1. gaseous Ni(MeCp)2, name: bis(methylcyclopentadienyl)nickel: r²SCAN-D4//ωB97X-D3(BJ) (remark: the singlet is spin-contaminated, so the true gap is probably about twice this) singlet–triplet splitting ΔE$_{ST}$ (singlet minus triplet, no ZPE) 0.34 eV
2. gas-phase oxidative addition Ir(C2H4)Cp + Si2H6 → Ir(C2H4)(SiH3)2Cp: ωB97X-D3(BJ) distance between the formerly bonded Si atoms in the product 2.96 Å, Mayer bond order between the formerly bonded Si atoms in the product 0.17, Ir-Si distance (shorter new bond in the product) 2.33 Å, Ir-Si Mayer bond order (shorter new bond in the product) 0.90, Ir-Si distance (longer new bond in the product) 2.34 Å, Ir-Si Mayer bond order (longer new bond in the product) 0.87
3. gas-phase dissociative ionization e⁻ + Zr(CH2Ph)Cl3 → ZrCl3⁺ + CH2Ph + 2 e⁻: B2GP-PLYP-D3(BJ)//ωB97X-D3(BJ) (remark: not checked against measurements; spin-contaminated) thermodynamic energy threshold E$_{thr}$ at 0 K 10.83 eV
4. ditantalum silicide (Ta$_{2}$Si) (I4/mcm, No. 140), Ta_Si–Si_i defect pair, lowest-energy configuration found: r²SCAN + dilute-defect thermodynamics (remark: not checked against measurements) effective formation energy at 300 °C in the stoichiometric crystal 7.52 eV, effective formation energy at 300 °C with 0.2 at.% excess Si 8.43 eV, effective formation energy at 300 °C with 0.2 at.% excess Ta 6.31 eV